Computed values

La2Cu2O5 (Pna21), temperature: 300 by Boltzmann equation in r2SCAN+U → mean phonon Γ/ω (r2SCAN+U, 300 K) 2.3 %
Ca2AgNi2V3O12 (P21/c), temperature: 300 by Boltzmann equation in r2SCAN+U → mean phonon Γ/ω (r2SCAN+U, 300 K) 4.0 %, off-diagonal share of the phonon thermal conductivity at 300 K (Hubbard-corrected r2SCAN) 60 %